First-principles data

- HfGeO4 [Pmn21]: GGA-PBEsol orientationally averaged effective hole mass (harmonic average) 1.862 m_e